DFT results

Within GAM, the (001) facet of tetragonal SnZr$_2$ (I4/mmm) (14.3 Å film) (remark: doubtful: it includes the strain energy of another functional's geometry) is found to have a surface energy of 2.73 J/m2.
The (001) facet of orthorhombic In$_2$RhLa (Cmcm) (15.8 Å film) was studied in optB88-vdW (remark: doubtful: it includes the strain energy of another functional's geometry), where its surface energy equals 1.15 J/m2.